Computed values

Ca2Cu2SiGe in P-6m2; DFT (PBEsol); density of states within about 0.2 eV of the Fermi energy: 0.795 states/eV per atom